Computed values

ThCuSi (space group P6_3/mmc) by r2SCAN+rVV10 → atomic volume 20 Å³/atom